First-principles data

| Compound | Symmetry | Case | Method | Remark | Result |
|---|---|---|---|---|---|
| K$_{3}$AlP$_{2}$ (potassium aluminum phosphide) | P$\bar{1}$ | self-trapped hole (STH) | r2SCAN+rVV10 | - | trapping energy 0.18 eV |
| Al$_{3}$O$_{3}$N | R$\bar{3}$m | native N interstitial ($\mathrm{N_{i}}$) | r2SCAN with HSE06 band edges | further charges may be stable | zero phonon line (hole capture at charge -1) 3.34 eV; relaxation energy (hole capture at charge -1) 1.62 eV; emission peak if radiative (hole capture at charge -1) 1.72 eV; emission width at 300 K (hole capture at charge -1) 0.87 eV |
| Li$_{2}$In$_{2}$SiSe$_{6}$ | Cc | Li monovacancy (VLi), site 4a at 0 0.1 0 | r2SCAN+rVV10 with HSE06 band edges | further charges may be stable | emission width at 300 K (electron capture at charge 0) 0.50 eV |
| rutile GeO$_{2}$ | - | interstitial Li ($\mathrm{Li_{i}}$) | r2SCAN with HSE06 band edges | - | transition level above valence band (+1/0) 3.71 eV; transition level below conduction band (+1/0) 0.02 eV |
| Heusler Co$_{2}$VAl | - | (100) slab, top layer a half-occupied layer of Co, then VAl | r2SCAN | - | outer atoms move out from slab middle (Co) -0.19 Å |
| clinopyroxene ZnSiO$_{3}$ | C2/c | neutral Zn monovacancy (VZn), site 4e at 0 0.77 0.25, Zn-rich | r2SCAN | - | formation energy 6.68 eV |
| BaNiCo3O8 | R-3m | (0001) surface, ending in half a plane of Ba over 4 O | r2SCAN | - | surface energy 0.76 J/m2 |
| Y$_{x}$Sc$_{1-x}$VO$_{4}$ (x = 0.25) | I4$_{1}$/a | configurationally random alloy | r2SCAN | - | formation energy -3.15 eV/atom |